initially bare ZrN(100), after adsorbing 4.8 Br per nm², reaction HBr(g) → Br(surface) + 1/2 H2(g), 0.84 nm² cell; r2SCAN+rVV10 (remark: not checked against measurements); average reaction energy from zero to this coverage -2.44 eV
interstitial O in a-InGaZnO<sub>4</sub> at a reduced density of 5.53 g/cm³, charge -1, with O bonded to Zn at 1.91 Å, Ga at 1.96 Å, Zn at 1.99 Å; DFT (r2SCAN) (remark: a learned potential made the glass); AIM charge q(O) of that atom -1.10 e
gaseous AlCl2(OMe), name: dichloro(methoxo)aluminium; G0W0@ωB97X-D3(BJ)//ωB97X-D3(BJ); ionisation energy of occupied level 1, counted from the highest, degenerate levels grouped 11.6 eV
pre-reaction complex of the gas-phase protolysis Hf(CH<sub>3</sub>O)<sub>4</sub> + CH<sub>3</sub>CH<sub>2</sub>OH → Hf(CH<sub>3</sub>CH<sub>2</sub>O)(CH<sub>3</sub>O)<sub>3</sub> + CH<sub>3</sub>OH, singlet; ωB97M-V//ωB97X-D3(BJ) (remark: not checked against measurements); 298 K enthalpy referenced to the isolated reactants -57.4 kJ/mol
the aqueous oxidation of the Ge-Si bond of Ge(SiH3)2(OH)-SiH3 (a cluster model of SiGe) by H2O2 with NH3, 3 further explicit waters, etchant at 1 mol/L, its parts already together, multistep oxidation; ωB97M-V/SMD//B3LYP-D4 (remark: this method missed its lab check; ωB97M-V's barriers for Ge and SiGe are far above those from measured etch rates); in vacuo electronic energy contribution to the free energy of activation at 25 °C -19.7 kJ/mol; implicit solvation contribution to the free energy barrier at 25 °C 5.3 kJ/mol; ZPE part of the Gibbs barrier (25 °C) 10.1 kJ/mol; thermal enthalpy correction to ΔG‡ (excluding ZPE) at 25 °C -2.1 kJ/mol; contribution of the entropy of activation to ΔG‡ at 25 °C (−TΔS‡) 62.1 kJ/mol
surface reaction SiH<sub>3</sub>N(CH<sub>3</sub>)<sub>2</sub>* → SiH<sub>2</sub>N(CH<sub>3</sub>)<sub>2</sub>* + H* over PtSi(011), Si-terminated, axes b < a < c, with a preadsorbed Si density of 15.8 per nm², 1.58 nm² cell; rev-vdW-DF2 (remark: the surface itself rearranges; the search may have missed a lower arrangement of the layer); Si–H distance in the transition state, breaking bond 1.72 angstrom; imaginary frequency of the transition state (magnitude, rigid slab) 386 cm^-1; transition-state net Bader charge of the adsorbate -0.45 e; E<sub>ZPE</sub>(TS) − E<sub>ZPE</sub>(IS) -0.12 eV
B1 MgO in which 2 Mg atoms are replaced by Sc and 2 more by Li, in 16 formula units, lowest arrangement found, stress-free, space group C2/m; r2SCAN+rVV10 (remark: not checked against measurements); ECoN(Sc) 5.9; maximum displacement of scandium atoms from their ideal sites 0.11 angstrom; mean lithium–ligand distance 2.151 angstrom; minimum bond length around Li 2.118 angstrom; ECoN(Li) 5.9; maximum displacement of lithium atoms from their ideal sites 0.06 angstrom
rhombohedral Bi<sub>2</sub>Te<sub>3</sub>, substitutional iodine on the tellurium site (I<sub>Te</sub>), on the 3a site with 6 Bi neighbours at a mean 3.27 Å; r2SCAN+rVV10; net atomic charge of I from Bader analysis, defect charge state +1 -0.51 e